[DFT (PBEsol)] the CsCl-type RuAl(110) / L12 Al3Sc(111) junction, listed from the bottom up, matched at 12:5 surface cells, strained by up to 1.6%, each crystal's close-packed rows turned from the last one's by 19° (remark: the same calculation in r2SCAN missed its lab check; an idealized interface): work of adhesion W_ad of the RuAl (lower)/Al3Sc (upper) interface = 3.47 J/m2
[RPBE] junction of face-centered cubic aluminum (111) with IrAl(110) in the CsCl structure, listed bottom to top, 13:7 surface-cell match, strain ≤ 1.1%, close-packed rows parallel (remark: the same calculation in r2SCAN missed its lab check; an idealized interface): interfacial work of adhesion, IrAl overlayer on Al = 2.36 J/m2
[r2SCAN+rVV10] coincidence interface of Cu(111) with N-terminated TiN(111), domain-matched at 4:3 surface unit cells, 30° twist, TiN carrying strains of -2.4% and -2.4% (remark: the same calculation in r2SCAN missed its lab check; an idealized interface): interfacial adhesion energy = 2.73 J/m2
[DFT (PBEsol)] the fcc Ir(111) / 4 atomic planes of bcc W(110) / fcc Ir(111) junction, listed from the bottom up, matched at 15:14:15 surface cells, strained by up to 1.8%, each crystal's close-packed rows turned from the last one's by 11° then 11°, the two leads aligned (remark: the same calculation in r2SCAN missed its lab check; an idealized interface): W_ad of the W/upper Ir interface = 5.69 J/m2
[DFT (r2SCAN)] fcc Cu(111) / fluorite PtAl2(110) junction, bottom-to-top order, 14:3 surface-cell match, maximum strain 2.4%, 4° twist between close-packed rows of successive crystals (remark: this method missed its lab check; an idealized interface): interfacial work of adhesion, PtAl2 overlayer on Cu = 2.57 J/m2
[DFT (r2SCAN)] coincidence interface of tetragonal MoSi2(110) with TiN(001), domain-matched at 6:12 surface unit cells, 1.7° twist, TiN carrying strains of 2.7% and -3.8% (remark: this method missed its lab check; an idealized interface; the partner is strained, as a thick film wouldn't be): interfacial adhesion energy = 1.18 J/m2
[RPBE] C11b WSi2(110) / 4 atomic planes of bcc Ta(110) / C11b WSi2(110) junction, stack listed bottom to top, 3:7:3 surface unit cells, maximum strain 1.9%, twist between close-packed rows of successive crystals 6° then 6° (remark: the same calculation in r2SCAN missed its lab check; an idealized interface): interfacial work of adhesion between Ta and the overlying WSi2 = 4.04 J/m2
[r2SCAN+rVV10] coincidence interface of tetragonal MoSi2(110) with N-terminated WC-type TaN(0001), domain-matched at 4:9 surface unit cells, 0.1° twist, TaN carrying strains of 2.8% and 2.5% (remark: the same calculation in r2SCAN missed its lab check; an idealized interface; its electronic or magnetic state is unsure; the parted face is only metastable): interfacial adhesion energy = 3.18 J/m2
[RPBE] hcp Ru(0001) / 3 atomic planes of O-terminated rutile RuO2(100) / hcp Ru(0001) junction, bottom layer first, 12, 5 and 12 surface cells matched in that order, strain at most 3%, close-packed rows parallel (remark: the same calculation in r2SCAN missed its lab check; an idealized interface; a layer is distorted or partly rebuilt; a lower structure may exist): adhesion energy per unit area at the upper Ru/RuO2 interface = 3.37 J/m2
[r2SCAN+rVV10] coincidence interface of tetragonal WSi2(110) with Ti-terminated TiN(111), domain-matched at 4:9 surface unit cells, 0.2° twist, TiN carrying strains of 1.2% and 0.4% (remark: the same calculation in r2SCAN missed its lab check; an idealized interface; its electronic or magnetic state is unsure): interfacial adhesion energy = 5.02 J/m2
[r2SCAN+rVV10] coincidence interface of Rh(111) with Ti-terminated TiN(111), domain-matched at 16:13 surface unit cells, 13.9° twist, TiN carrying strains of -0.4% and -0.4% (remark: the same calculation in r2SCAN missed its lab check; an idealized interface; its electronic or magnetic state is unsure): interfacial adhesion energy = 6.19 J/m2
[DFT (r2SCAN)] junction of face-centered cubic iridium (111) with IrAl(110) in the CsCl structure, listed bottom to top, 15:8 surface-cell match, strain ≤ 1.9%, close-packed rows parallel (remark: this method missed its lab check; an idealized interface): interfacial work of adhesion, IrAl overlayer on Ir = 4.10 J/m2
[DFT (PBEsol)] hcp Ru(0001)/CsCl-type IrAl(110) interface, listed bottom to top, 10:5 surface-cell match, strain ≤ 2.4%, close-packed rows parallel (remark: the same calculation in r2SCAN missed its lab check; an idealized interface): interfacial work of adhesion, IrAl overlayer on Ru = 4.42 J/m2
[DFT (PBEsol)] bcc Ta(110) / C11b MoSi2(110) junction, bottom-to-top order, 7:3 surface-cell match, maximum strain 1.6%, 6° twist between close-packed rows of successive crystals (remark: the same calculation in r2SCAN missed its lab check; an idealized interface): interfacial work of adhesion, MoSi2 overlayer on Ta = 4.57 J/m2
[r2SCAN+rVV10] bcc W(110) / one sheet of h-BN / bcc W(110) junction, layers listed bottom up, coincidence at 7:9:7 surface cells, strain ≤ 1.6%, successive twists 6° then 6° between close-packed directions, zigzag direction for the 2D sheet (remark: the same calculation in r2SCAN missed its lab check; an idealized interface; a layer is distorted or partly rebuilt): work of adhesion (between the h-BN and the upper W) = 1.47 J/m²
[DFT (r2SCAN)] the CsCl-type NiAl(110) / L12 Al3Sc(111) junction, listed from the bottom up, matched at 10:4 surface cells, strained by up to 0.6%, each crystal's close-packed rows turned from the last one's by 6° (remark: this method missed its lab check; an idealized interface): work of adhesion W_ad of the NiAl (lower)/Al3Sc (upper) interface = 2.40 J/m2
[DFT (PBEsol)] the fcc Au(111) / fcc Rh(111) junction, listed from the bottom up, matched at 13:16 surface cells, strained by up to 1.1%, each crystal's close-packed rows turned from the last one's by 14° (remark: the same calculation in r2SCAN missed its lab check; an idealized interface): work of adhesion between lower gold and upper rhodium = 2.68 J/m2
[DFT (r2SCAN)] fcc Cu(111) / D513 Cu2Al3(11-20) junction, bottom-to-top order, 20:3 surface-cell match, maximum strain 1.6%, 13° twist between close-packed rows of successive crystals (remark: this method missed its lab check; an idealized interface): interfacial work of adhesion, Cu2Al3 overlayer on Cu = 2.49 J/m2
[DFT (PBEsol)] (001) interface with fcc Cu below and fcc Rh above, bottom-to-top order, 10:9 surface-cell match, maximum strain 0.4%, 18° twist between close-packed rows of successive crystals (remark: the same calculation in r2SCAN missed its lab check; an idealized interface): work of adhesion between lower copper and upper rhodium = 3.55 J/m2
[RPBE] hcp Ru(0001) / 3 atomic planes of Ta-terminated rock-salt TaN(111) / CsCl-type RuAl(110) junction, stack listed bottom to top, 21:16:11 surface unit cells, maximum strain 2.7%, twist between close-packed rows of successive crystals 11° then 11° (remark: the same calculation in r2SCAN missed its lab check; an idealized interface): W_adh between the lower Ru slab and TaN = 4.94 J/m2, work of adhesion at the upper TaN/RuAl interface = 4.39 J/m2
[RPBE] the fcc Cu(111) / 3 atomic planes of hcp Ti(0001) / 7 atomic planes of N-terminated rock-salt TiN(111) / fcc Cu(111) junction, listed from the bottom up, matched at 13:9:9:13 surface cells, strained by up to 2.1%, each crystal's close-packed rows turned from the last one's by 14° then 0° then 14°, the two leads aligned (remark: the same calculation in r2SCAN missed its lab check; an idealized interface): work of adhesion (between the lower Cu and the Ti) = 2.63 J/m², work of adhesion (between the Ti and the TiN) = 6.32 J/m², adhesion energy per unit area at the upper Cu/TiN interface = 0.89 J/m2
[DFT (r2SCAN)] interface between hcp Ti(0001) and bcc Mo(110), listed bottom to top, 14:15 surface-cell match, strain ≤ 0.7%, close-packed rows parallel (remark: this method missed its lab check; an idealized interface): work of adhesion between lower titanium and upper molybdenum = 4.85 J/m2
[DFT (r2SCAN)] the hcp Ru(0001) / fcc Ir(111) junction, listed from the bottom up, strained by up to 0.3%, close-packed rows parallel (remark: this method missed its lab check; an idealized interface): work of adhesion between lower ruthenium and upper iridium = 5.50 J/m2
[RPBE] Si-terminated fluorite CoSi2(111) / C54 TiSi2(001) junction, layers listed bottom to top, 7:4 surface-cell match, strain up to 2.3%, close-packed rows of each crystal rotated 10° from those of the previous one, a < b < c setting (remark: the same calculation in r2SCAN missed its lab check; an idealized interface): work of adhesion W_ad of the CoSi2 (lower)/TiSi2 (upper) interface = 1.97 J/m2